{"compound": "orthorhombic ordered Ga0.8Al0.2As", "space_group": "Imm2", "system": "neutral Ga antisite on the As site (next to 4 Ga), 30-atom cell", "method": "PBEsol", "average nearest-neighbor outward relaxation at the defect site [Å]": -0.021, "maximum host-atom displacement [Å]": 0.076}
{"compound": "Pb2ZrTiO6", "space_group": "Pmm2", "system": "neutral O vacancy (next to 2 Zr), 30-atom cell", "method": "PBEsol", "average nearest-neighbor outward relaxation at the defect site [Å]": 0.024, "maximum host-atom displacement [Å]": 0.155}
{"compound": "tetragonal ordered ZnS0.5Se0.5", "space_group": "P-4m2", "system": "neutral S vacancy, 32-atom cell", "method": "PBE", "average nearest-neighbor outward relaxation at the defect site [Å]": -0.039, "maximum host-atom displacement [Å]": 0.652}
{"compound": "triclinic Cd3ZnBe2Te6", "space_group": "P1", "system": "neutral Zn antisite on the Cd site (site 1 of 3), 36-atom cell", "method": "PBEsol", "average nearest-neighbor outward relaxation at the defect site [Å]": -0.136, "maximum host-atom displacement [Å]": 0.151}
{"compound": "hexagonal ordered GaTe0.5Se0.5", "space_group": "P-6m2", "system": "neutral Ga vacancy (next to 1 Ga and 3 Se), 32-atom cell", "method": "PBE+D3(BJ)", "average nearest-neighbor outward relaxation at the defect site [Å]": -0.527, "maximum host-atom displacement [Å]": 1.195}
{"compound": "trigonal MoWSSe3", "space_group": "P3m1", "system": "neutral S antisite on the Mo site, 24-atom cell", "method": "PBE+D3(BJ)", "average nearest-neighbor outward relaxation at the defect site [Å]": 0.088, "maximum host-atom displacement [Å]": 0.130}
{"compound": "cubic NiBe4Si", "space_group": "F-43m", "system": "neutral Be vacancy, 24-atom cell", "method": "PBEsol", "average nearest-neighbor outward relaxation at the defect site [Å]": -0.058, "maximum host-atom displacement [Å]": 0.071}
{"compound": "In4P3N", "space_group": "P-43m", "system": "neutral N vacancy, 32-atom cell", "method": "PBE", "average nearest-neighbor outward relaxation at the defect site [Å]": 0.153, "maximum host-atom displacement [Å]": 0.153}
{"compound": "hexagonal MgRbBO3", "space_group": "P63/mmc", "system": "neutral Rb vacancy, 36-atom cell", "method": "r2SCAN", "average nearest-neighbor outward relaxation at the defect site [Å]": -0.064, "maximum host-atom displacement [Å]": 0.136}
{"compound": "TaNbCo6", "space_group": "P-6m2", "system": "neutral Co vacancy (site 1 of 2), 24-atom cell", "method": "PBEsol", "average nearest-neighbor outward relaxation at the defect site [Å]": -0.013, "maximum host-atom displacement [Å]": 0.091}
{"compound": "GeSiO4", "space_group": "P21/c", "system": "neutral Ge-on-Si antisite, 36-atom cell", "method": "PBE", "average nearest-neighbor outward relaxation at the defect site [Å]": 0.075, "maximum host-atom displacement [Å]": 0.089}
{"compound": "monoclinic WZrBi2O8", "space_group": "C2", "system": "neutral Bi vacancy (site 2 of 2), 24-atom cell", "method": "PBEsol", "average nearest-neighbor outward relaxation at the defect site [Å]": 0.183, "maximum host-atom displacement [Å]": 0.577}